Simulation summary

1. clean (10-10) surface of AlN, surface Al atom (bonded to 3 N, and to Cl of the adsorbate; 0.1 Å above the adsorbate-free surface's top heavy atom) beside reacted Cl2 (split into Cl (on Al) and Cl (on N)), coverage 1.08 per nm²: r²SCAN ΔSCF on r²SCAN+rVV10 geometries (remark: its lab check passed, but had no case like this; its calibration, in a metal, may not carry over; other products may be lower) Al 2p3/2 core-level binding energy (CLBE, from the surface's pre-adsorption vacuum level, aligned to one measured peak) 78.62 eV